DFT results

Compound	Space group	System	Method	Remark	Result
the reaction CH3CCH2* → CH2CCH2* + H* on Al-terminated RuAl(100)	-	-	RPBE//rev-vdW-DF2	not checked against measurements	reaction energy for separately adsorbed reactants and products 0.22 eV
W	Im-3m	Co on W's site	DFT-PBEsol	this method missed its lab check	Ω_rel -3.9 Å3; slope of the defect formation energy versus biaxial strain in the (110) plane (tensile positive) 93 meV/%; strain derivative of the defect formation energy under uniaxial tension along [100] 35 meV/%